DFT results

Formula	Symmetry	System	Theory	Cubic forces at classical thermal displacements percent of harmonic	Four phonon percent of heat carrying phonons scattering	Tunnelling percent of conductivity
Ca2CuZn2P3	P63/mmc	300 K	r2SCAN	22	6	3